Simulation summary

Q: What does DFT-r2SCAN give for La3Ga2AlCr2O12 (space group P1)?
A: The density is 6.50 g/cm³, the energy above competing phases is 102 meV/atom and the cohesive energy is 6.02 eV/atom.

Task: estimate the r²SCAN+U result for sodium copper gold oxide (Na2CuAuO4) (space group P2/m, no. 10).
Answer: density 6.16 g/cm³ and energy above competing phases 38 meV/atom

Task: estimate the DFT-r2SCAN result for YHf2N2 (space group R-3m).
Answer: density 10.41 g/cm³, energy above competing phases 24 meV/atom, cohesive energy 6.87 eV/atom and states at Fermi level 0.37 per eV per atom

Task: estimate the r²SCAN+rVV10 result for As2TeSe2 (space group C2/m, no. 12).
Answer: density 5.55 g/cm³, energy above competing phases 2 meV/atom and cohesive energy 2.90 eV/atom

Q: What does DFT-r2SCAN give for the Fe-Co-Ni compound FeCo3Ni4 (space group P4/mmm, no. 123)?
A: The density is 9.02 g/cm³, the energy above competing phases is 17 meV/atom, the cohesive energy is 4.74 eV/atom and the states at Fermi level is 0.57 per eV per atom.

Q: What does r²SCAN+U give for manganese iron oxide (Mn2FeO3) (space group C2/m, no. 12)?
A: The density is 5.51 g/cm³ and the energy above competing phases is 15 meV/atom.

Q: What does DFT-r2SCAN give for platinum gallium oxide (PtGa2O5) (space group C2/m, no. 12)?
A: The density is 7.06 g/cm³, the energy above competing phases is 22 meV/atom and the cohesive energy is 4.71 eV/atom.

Task: estimate the r²SCAN+U result for yttrium aluminum chromium oxide (Y3Al3Cr2O12) (space group Ia-3d, no. 230).
Answer: density 4.78 g/cm³ and energy above competing phases -6 meV/atom

Q: What does r²SCAN+rVV10 give for iron hafnium telluride (FeHfTe) (space group F-43m, no. 216)?
A: The density is 11.14 g/cm³, the energy above competing phases is 249 meV/atom and the cohesive energy is 5.08 eV/atom.

Q: What does DFT-r2SCAN give for brannerite-type MnV2O6 (space group C2/m, no. 12)?
A: The density is 4.18 g/cm³, the energy above competing phases is -15 meV/atom and the cohesive energy is 5.75 eV/atom.

Task: estimate the DFT-r2SCAN result for the Pd-Be compound PdBe2 (space group I4/mmm, no. 139).
Answer: density 6.70 g/cm³, energy above competing phases 95 meV/atom, cohesive energy 4.25 eV/atom and states at Fermi level 0.31 per eV per atom

Task: estimate the r²SCAN+rVV10 result for Zn2AsI (space group Pna21, no. 33).
Answer: density 5.15 g/cm³, energy above competing phases 4 meV/atom and cohesive energy 2.35 eV/atom